Within PET-OMAD-S (machine-learned potential), Hf$_4$CN$_2$ (I$\bar{4}$m2) is found to have a compression modulus of 212 GPa. Within MACE-MPA-0 (machine-learned potential), Ti2HfCN2 (I4/mmm) is found to have a lowest zone-center optical phonon frequency (negative if imaginary) of 167.8 cm^-1. Within PBEsol, a (100)-oriented surface of BaSrRuO$_4$ (I4mm) (film 9.7 angstroms in thickness) is found to have a nearest-neighbor distance averaged over all atoms of 2.150 Å, a separation of the film's two opposite outermost atomic planes of 8.063 Å and a shortest interatomic distance of 1.887 Å. Within r²SCAN+D3(BJ), ZnHgS$_2$ (P$\bar{4}$m2) (remark: doubtful: it includes the strain energy of another functional's geometry) is found to have an energy of mixing ΔE$_{mix}$ (reference states: HgS and ZnS, both in space group F$\bar{4}$3m) of 18.03 meV atom⁻¹. Within PBEsol, a (010)-oriented surface of TiSi (Cmmm) (film 10.5 angstroms in thickness) is found to have a near-Fermi-level density of states (DOS, window half-width ≈ 0.2 eV) of 0.708 states/eV per atom. Within PET-OMAD-S (machine-learned potential), a (100)-oriented surface of TiTaGe$_2$Si$_2$ (C2) (film 4.3 angstroms in thickness) is found to have a surface energy per unit area of 1.53 J/m². Within r2SCAN, a (10$\bar{1}$0)-oriented surface of Mg$_5$In (P$\bar{6}$2m) (film 19.2 angstroms in thickness) is found to have a near-Fermi-level density of states (DOS, window half-width ≈ 0.2 eV) of 0.422 states/eV per atom. The (110) surface of HfZr2N3 (I4/mmm) (9.2 Å film) was studied in PBE, where its nearest-neighbor distance averaged over all atoms equals 2.213 Å, its separation of the film's two opposite outermost atomic planes equals 7.015 Å and its shortest interatomic distance equals 2.122 Å. A (100)-oriented surface of AlB$_2$N$_3$ (I$\bar{4}$m2) (film 6.8 angstroms in thickness) was studied in PBEsol, where its surface energy per unit area equals 2.29 J/m². Within PBE, a neutral vacant C site (VC) in Nb$_2$AlC MAX phase (calculated in a cell of 32 atoms) is found to have a near-Fermi-level density of states (DOS, window half-width ≈ 0.4 eV) of 0.439 states/eV per atom. A (100)-oriented surface of Mg$_2$SnSiN$_4$ (I$\bar{4}$) (film 11.8 angstroms in thickness) was studied in r2SCAN (remark: doubtful: it includes the strain energy of another functional's geometry), where its surface energy per unit area equals 3.14 J/m². A (001)-oriented surface of Pd$_3$Ni (C2/c) (film 8.8 angstroms in thickness) was studied in PBEsol, where its net spin moment equals 0.49 Bohr magnetons per atom. Within PBEsol, normal spinel MgGa$_2$O$_4$ is found to have a formation energy of -2.25 eV/atom. Within revPBE, CuGaOS (P3m1) (remark: doubtful: it includes the strain energy of another functional's geometry) is found to have a formation energy of -0.57 eV/atom. Within r²SCAN+rVV10, a sheet of As2S3 (P21/c) (1 layer) is found to have an ionization energy of 6.04 eV. Within PBE+D3, a (10$\bar{1}$0)-oriented surface of wurtzite ZnS (P6$_3$mc) (film 9.8 angstroms in thickness) is found to have an ionization energy of 5.92 eV. When ZnS (phase not stated) is measured, the ionisation energy is 7.5 eV.